Calculated properties

| Formula | System | Functional | Remark | Al 2p3/2 binding energy shift relative to the substrate peak [eV] | Initial-state part of BE(Al 2p3/2) − BE(substrate Al 2p3/2) [eV] | Final-state term of ΔEB(Al 2p3/2) relative to the substrate peak [eV] |
|---|---|---|---|---|---|---|
| amorphous Al2O3 with a surface fluorine density of 7.2 nm⁻² | Al atom (bonded to 3 Cl, and to F of the surface) of intact adsorbed AlCl3, coverage 0.90 per nm² | r²SCAN ΔSCF on r²SCAN+rVV10 geometries | its lab check passed, but had no case like this; one small patch, and a learned potential made the glass; the surface is metastable, as it has a lower form; a bond of the surface opens | 0.55 | 0.40 | 0.15 |